DFT results

H2_ads + Cl_ads -> HCl_ads + H_ads on Al3Sc(111) (mixed Al/Sc-terminated) by r2SCAN+rVV10//rev-vdW-DF2 (remark: not checked against measurements) => ΔE of reaction with adsorbates at infinite separation 1.20 eV
decomposition of surface-bound CF into carbon and F adatoms on Cu(111) by rev-vdW-DF2 (remark: not checked against measurements) => ΔE of reaction with adsorbates at infinite separation 0.65 eV
the reaction CH3C(C)CHCC* → CH3C(C)CHC* + C* on Ru(0001) by rev-vdW-DF2 (remark: not checked against measurements) => ΔE of reaction with adsorbates at infinite separation -0.62 eV
bare (110) face of molybdenum, reaction [C5H7O2]* + Mo(NtBu)2(NMe2)2 → NMe2* + [C5H7O2]Mo(NtBu)2(NMe2)* (Mo(NtBu)2(NMe2)2 = bis(tert-butylimido)bis(dimethylamido)molybdenum) at a full inhibitor layer of acetylacetone (enol) (bound by Hacac → C5H7O2* + ½ H2; 3.3 per nm²), less one molecule per cell,, 1.54 nm² cell by optB88-vdW//r2SCAN+rVV10 (remark: not checked against measurements) => reaction energy to the adsorbed products, relative to the separated reactants 0.21 eV
(2×1) Si(100) with F on every dimer atom, one each, etch step (*Si)2(*SiF)Si• + ClF3(g) → (*Si)2(*SiF)SiF + ClF2(g) (the dangling bond taking F from ClF3), 1.18 nm² cell by HSE06-D3(BJ)//r2SCAN+rVV10 with a ωB97M-V cluster correction (remark: not checked against measurements; other bonds change too) => reaction energy to the adsorbed products, referenced to the separated reactants, excluding desorption -6.26 eV
amorphous-phase SiO2, reaction Si-O + HBr → Si-Br + H-O of one molecule with one Si-O bond, lowest found in a search over such bonds by rev-vdW-DF2 on r2SCAN+rVV10 geometries (remark: the same calculation in r2SCAN+rVV10 missed its lab check on reaction energies; a learned potential made the glass) => E(product) − E(empty glass) − E(free molecule) -0.20 eV
reaction Al(Me-amd)(CH3)2* → Al(Me-amd)(CH3)* + CH3* on Rh(111), Me-amd: N,N'-dimethylacetamidinate by r2SCAN+rVV10//rev-vdW-DF2 (remark: this method puts whole depositions too far uphill; the slab's lower magnetic state isn't used) => ΔE of reaction with adsorbates at infinite separation -0.49 eV
ZrO2(-111) (monoclinic phase, bare surface), etch step *OH + *OH → *O + H2O(g) (H2O forming from OH and a neighbouring OH; once the site has reacted with 2 HBr), 1.33 nm² cell by r2SCAN+rVV10 (remark: not checked against measurements; other bonds change too; the initial surface may have a lower form) => ΔEr to the separated products at the best site found 1.37 eV
β-Si3N4(0001) surface terminated with 6.0 Si-H and 6.0 NH groups per nm², reaction Si-H* + RuO4 → Si-(RuO4·H)*, 1.50 nm² cell by rev-vdW-DF2//r2SCAN+rVV10 (remark: not checked against measurements) => reaction energy from the separated reactants to the adsorbed products, with the surface annealed -2.87 eV
dissociation of an adsorbed C6 chain into CCCC* and C2* on the Ni/Si-terminated NiSi(111) surface, chain-C6: a chain of bare carbon atoms by rev-vdW-DF2 (remark: not checked against measurements; the surface itself rearranges) => ΔE of reaction with adsorbates at infinite separation -0.39 eV
breakdown of W(CO)6 already adsorbed on tungsten (110) into W(CO)5* and CO* by RPBE//rev-vdW-DF2 (remark: this method puts whole depositions too far uphill) => ΔE of reaction with adsorbates at infinite separation -3.85 eV
surface reaction SiHF3(a) → SiHF2(a) + F(a) on the Si termination of hexagonal MoSi2(10-11) by RPBE//rev-vdW-DF2 (remark: not checked against measurements; the surface itself rearranges; a pose with a barely broken bond is lower) => ΔE of reaction with adsorbates at infinite separation 0.38 eV
the reaction Co(cyclo[CCHCHCHCH])(Cp)* → Co(Cp)* + cyclo[CCHCHCHCH]* on Co(0001) by r2SCAN+rVV10//rev-vdW-DF2 (remark: this method puts whole depositions too far uphill; its magnetic state may differ from rev-vdW-DF2's) => ΔE of reaction with adsorbates at infinite separation 0.78 eV
bare TiN(100), reaction EtSH → SEt* + H* (by S-H scission, with the H going to the surface's N; EtSH = ethanethiol), 1.16 nm² cell by optB88-vdW//r2SCAN+rVV10 (remark: not checked against measurements) => reaction energy to the adsorbed products, relative to the separated reactants -0.78 eV
elementary step CH3N(CH2)CH3* + * → CH3N(CH2)CH2* + H* on Ni(111) by rev-vdW-DF2 (remark: not checked against measurements) => ΔE of reaction with adsorbates at infinite separation -0.02 eV
CH3CH2CH* dissociation to CH3CH2C* + H* over the Ru/Si-terminated CsCl-type RuSi(110) slab by optB88-vdW//rev-vdW-DF2 (remark: not checked against measurements) => ΔE of reaction with adsorbates at infinite separation -0.13 eV
surface reaction Mo(OH)Cl4_ads + H_ads → MoCl4_ads + H2O_ads on Si-terminated Mo3Si(110) by r2SCAN+rVV10//rev-vdW-DF2 (remark: this method puts whole depositions too far uphill) => ΔE of reaction with adsorbates at infinite separation 0.36 eV
*PH3 → *PH2 + *H on theta-CuAl2(001) (Al-terminated) by rev-vdW-DF2 (remark: not checked against measurements) => ΔE of reaction with adsorbates at infinite separation -0.45 eV
CHNH2* dissociation to NH2* + CH* on Si-terminated TiSi2 (C54) (111) by RPBE//rev-vdW-DF2 (remark: not checked against measurements) => ΔE of reaction with adsorbates at infinite separation -0.79 eV
amorphous Si2N2O substrate exposing 1.7 NH2, 3.4 OH and 3.4 NH sites per square nanometer, reaction N-H* + PH2(tBu) → N-PH(tBu)* + H2 (PH2(tBu) = (tert-butyl)phosphine), 1.18 nm² cell by ωB97M-V//r2SCAN+rVV10 (remark: not checked against measurements; its edge-sharing tetrahedra may be unusually reactive; one patch of a glass that a learned potential made; the slab has a lower form) => reaction energy including product desorption, relative to the separated reactants -0.09 eV
carbon-depositing step CCHCHCC* → CCHCHC* + C* on the (211) face of iridium by r2SCAN+rVV10//rev-vdW-DF2 (remark: not checked against measurements) => ΔE of reaction with adsorbates at infinite separation -0.12 eV
elementary step CH3CO* + * → CH2CO* + H* on CoSi2(111) with Si termination by RPBE//rev-vdW-DF2 (remark: not checked against measurements) => ΔE of reaction with adsorbates at infinite separation 0.25 eV